Simulation summary

## Si in place of one Ti atom 4.2 Å below the TiN(100) surface
rev-vdW-DF2 results
remark: run without spin, though it may be magnetic
z(Si) − z(top atoms of clean surface): -4.31 angstrom
deviation of the silicon atom from the regular lattice position: 0.07 angstrom
r(Si–nearest N): 1.91 angstrom
Bader effective charge of Si: 2.86 e
maximum atomic displacement d$_{max}$ in the host: 0.17 angstrom